First-principles data

According to DFT (PBEsol), Ti6Ga2S (#225) has an atomic volume of 16.3 Å^3/atom.